Computed values

Crystal	Space group	Functional	Remark	Formation energy [eV per atom]
AgCo₃	No. 47	MACE-MPA-0 (machine-learned potential)	-	0.3
HfO₈SnTi₂	No. 44	MS2	doubtful: it includes the strain energy of another functional's geometry	-2.8
CGeSn₂	No. 156	DFT (PBEsol)	-	0.6
O₆PbSr₂Zr	No. 25	DFT (PBE)	doubtful: it includes the strain energy of another functional's geometry	-2.4
MgLiBi	F-43m	DFT (PBEsol)	-	-0.3
Al₃InO₆	No. 6	DFT (PBE)	-	-2.4
Al₃CuS₃Te₂	No. 189	DFT (PBE)	-	-0.4
Ti4NbN5	Immm	PET-OMat-S (machine-learned potential)	-	-1.6
BCoPd	No. 69	PET-OMat-S (machine-learned potential)	-	0.0
LiNaS₆Ta₂	No. 155	DFT (PBEsol)	-	-1.0
CaPd₅Se	No. 123	MACE-MPA-0 (machine-learned potential)	-	-0.4
Co₄Fe₃Ni₂Si₃	No. 164	DFT (PBE)	-	-0.3
AlAs₃In₂	No. 164	DFT (PBE)	doubtful: it includes the strain energy of another functional's geometry	-0.1
Cr₂N₂NbTa	No. 99	RPBE	doubtful: it includes the strain energy of another functional's geometry	-0.6
YFe8CoGe2	I41/amd	DFT (PBE)	-	-0.1
AsIn₂P	No. 115	PET-MAD-S 1.6 (machine-learned potential)	-	-0.4
Na2Bi2Se3S	Imm2	DFT (PBE)	-	-0.7
Al5P4As	Imm2	SevenNet-l3i5 (machine-learned potential)	-	-0.6
As₅Ga₄In	No. 160	DFT (PBEsol)	doubtful: it includes the strain energy of another functional's geometry	-0.3
AgCu₂Sn	No. 160	r2SCAN meta-GGA	-	0.1
AlGaN₂	No. 31	r2SCAN meta-GGA	-	-1.1
CGe₅Pb₂Si₄	No. 156	revPBE	doubtful: it includes the strain energy of another functional's geometry	0.4
Ni₂O₅Sr₂	No. 55	PBE+U	-	-2.0
InN₆Sc₅	No. 10	DFT (PBE)	-	-1.5
Li3Mg5	P3m1	DFT (PBE)	-	0.0
Ag₂CoIn₃Sn₂	No. 6	TPSS	doubtful: it includes the strain energy of another functional's geometry	0.1
HfGeO₄ (hafnium germanate)	No. 65	DFT-LDA	-	-2.9
Sc3Ti2N3O4	I-4m2	SCAN	doubtful: it includes the strain energy of another functional's geometry	-2.5
Cu₅Li₃	No. 156	PET-OMat-S (machine-learned potential)	-	0.0
TaMoS4	Pm	rev-vdW-DF2	-	-1.1
SrPbHf2O6	Fm-3m	SevenNet-l3i5 (machine-learned potential)	-	-3.0
GaInSe₂	No. 160	r2SCAN+D4	doubtful: it includes the strain energy of another functional's geometry	-0.6